Simulation summary

| formula | space group | theory | average distance from the Re site to its 6 nearest neighbors [Å] |
|---|---|---|---|
| Re4S5Se3 | No. 8 | PBE+D3(BJ) | 2.458 |